First-principles data

At the DFT-HSE06 level, NaSr2SbO (space group P4/mmm) shows a computed smallest direct gap of 0.99 eV.
According to DFT-r2SCAN, perovskite SrRhO3 (space group Pnma) has a formation energy from the elements of -1.84 eV/atom.
According to DFT-r2SCAN, the (10-14) MgWC2 surface (space group R-3m) has a surface energy per unit area of 1.07 J m-2.
According to DFT-r2SCAN, Dy2S3 (dysprosium sesquisulfide) (space group R-3c) has a theoretical density of 5.55 g/cc and an energy above the lowest-energy combination of other phases of 21 meV/atom. As measured, Dy2S3 (monoclinic, P21/m) has a density of 6.04 g/cm³.
According to DFT-r2SCAN, Sr3AgHBrF3 (space group Imm2) has a theoretical density of 4.52 g/cc, an energy above the lowest-energy combination of other phases of 111 meV/atom and a cohesion energy of 4.21 eV/atom.
At the DFT-r2SCAN level, a (010)-oriented surface of CaMnO3 (calcium manganese oxide) (space group Pnma) (remark: may be polar) shows a surface energy per unit area of 1.43 J m-2.
According to DFT-r2SCAN, Be2NiO3 (space group P-4m2) has a lattice thermal conductivity along the a axis at 300 K from the Boltzmann transport equation with r2SCAN of 136.79 W/m·K, a b-axis κl at T = 300 K obtained by solving the BTE with the r²SCAN functional of 136.79 W/m·K, a lattice thermal conductivity along [001] at 300 K obtained by solving the BTE with r2SCAN force constants of 41.37 W/m·K, a phonon mean free path at 50% cumulative lattice thermal conductivity at 300 K (BTE, r2SCAN) of 71.1 nm, a κL (avg., isotopically pure, 300 K, r2SCAN-BTE) of 116.23 W/m·K and a Γ_4ph/Γ_total of heat-carrying phonons at 300 K (r2SCAN, BTE) of 2.9 %.
At the DFT-HSE06 level, ZnGa2SiN4 (space group I-42m) shows a smallest vertical energy difference, up to 5 eV, between the electron band and the next band near the conduction band edge in HSE06 of 0.70 eV.